Simulation summary

According to r²SCAN+rVV10, a short-circuited metal-ferroelectric-metal capacitor with (001)-oriented Pca21 Hf0.5Zr0.5O2 and RuAl(110) electrodes (10 cation planes thick, ordered alloy, CsCl-type RuAl strained to fit the film, abrupt single-domain model, polarization counted from cubic fluorite, at the interface that the polarization points toward) (remark: not checked against measurements; the film reconstructed here) has an areal density of contacts from the film's Zr to the electrode's Ru of 7.6 per nm², a shortest length of contacts from the film's Zr to the electrode's Ru of 2.48 Å, a mean length of contacts from the film's Zr to the electrode's Ru of 3.02 Å, an areal density of contacts from the film's Hf to the electrode's Ru of 7.6 per nm², a shortest length of contacts from the film's Hf to the electrode's Ru of 2.59 Å and a mean length of contacts from the film's Hf to the electrode's Ru of 3.10 Å.